First-principles data

At the r²SCAN level, trigonal intermetallic Ni$_{7}$PtSn$_{8}$ (P$\bar{3}$m1) (under uniaxial strain of -2.25% in the [1$\bar{1}$00] direction, other dimensions fixed) shows a DOS within ~0.4 eV of E$_{F}$ of 0.429 states/eV per atom, a ΔE vs. the undeformed cell of 5.138 meV per atom and a uniaxial tensile stress (negative in compression) of -4.350 GPa.
According to r²SCAN+D3(BJ), In3B3As4Sb2 (P3m1) has a DOS within ~0.4 eV of E$_{F}$ of 0.144 states/eV per atom.
At the GGA-PBEsol level, tetragonal Al$_{2}$GeS (I$\bar{4}$2d) (at a pressure of 6 GPa) shows a photon energy at which the absorption coefficient reaches 10 μm⁻¹ of 2.087 eV, a R at 589 nm of 39.19 %, an index of refraction n for 589 nm light of 4.287, a 589 nm extinction coefficient of 0.496, an index of refraction n for 193 nm light of 1.551 and a 193 nm extinction coefficient of 2.152.
At the HSE level, hexagonal calcium iridium sulfide (Ca$_{5}$Ir$_{3}$S$_{12}$) (P$\bar{6}$2m) (uniaxial [1$\bar{1}$00] strain of -0.8%) shows a calculated energy gap of 0.00 eV.